crystal & space group & theory & result \\
\hline
monoclinic Zr₃NiPd₃As₄ & Pm & r²SCAN & nearest-neighbour bond length d(Ni–As) 2.44 Å; nearest-neighbour bond length d(Pd–As) 2.50 Å; nearest-neighbour bond length d(Zr–As) 2.61 Å \\
BaSr2Mg & I4/mmm & r²SCAN & nearest-neighbour bond length d(Sr–Mg) 3.68 Å; nearest-neighbour bond length d(Ba–Mg) 3.71 Å; Sr–Sr nearest-neighbor distance 4.29 Å \\
SrGdAuSe3 & Cmcm & r2SCAN+rVV10 & nearest-neighbour bond length d(Au–Se) 2.58 Å; nearest-neighbour bond length d(Gd–Se) 2.93 Å; nearest-neighbour bond length d(Sr–Se) 3.10 Å \\
monoclinic CsTb₅S₈ & C2/m & r2SCAN+rVV10 & nearest-neighbour bond length d(Tb–S) 2.66 Å; nearest-neighbour bond length d(Cs–S) 3.64 Å \\
tetragonal Ba₂Cu₂CmNbO₈ & P4/mmm & r2SCAN+U & nearest-neighbour bond length d(Nb–O) 1.96 Å; nearest-neighbour bond length d(Cu–O) 1.99 Å; shortest Cm–O bond length 2.48 Å; nearest-neighbour bond length d(Ba–O) 2.83 Å \\
monoclinic Cs₃Ce₂AcS₆ & C2/m & r2SCAN+rVV10 & nearest-neighbour bond length d(Ce–S) 2.89 Å; nearest-neighbour bond length d(Ac–S) 2.99 Å; nearest-neighbour bond length d(Cs–S) 3.48 Å \\
hexagonal Ca₂PdCuSb₂ & P6̄m2 & r²SCAN & nearest-neighbour bond length d(Cu–Sb) 2.57 Å; nearest-neighbour bond length d(Pd–Sb) 2.57 Å; nearest-neighbour bond length d(Ca–Pd) 3.33 Å \\
monoclinic CaBiAuSe₃ & P2₁/m & r2SCAN+rVV10 & nearest-neighbour bond length d(Au–Se) 2.60 Å; nearest-neighbour bond length d(Bi–Se) 2.75 Å; nearest-neighbour bond length d(Ca–Se) 2.97 Å \\
triclinic Eu₃NbO₇ & P1̄ & r²SCAN & nearest-neighbour bond length d(Nb–O) 1.96 Å; nearest-neighbour bond length d(Eu–O) 2.19 Å \\
Ni2BiS & Pmma & r2SCAN+rVV10 & nearest-neighbour bond length d(Ni–S) 2.17 Å; nearest-neighbour bond length d(Ni–Bi) 2.55 Å \\
Fe5C2 & C2/c & r²SCAN & nearest-neighbour bond length d(Fe–C) 1.99 Å \\
orthorhombic Hf₃Se & Cmcm & r²SCAN & nearest-neighbour bond length d(Hf–Se) 2.73 Å \\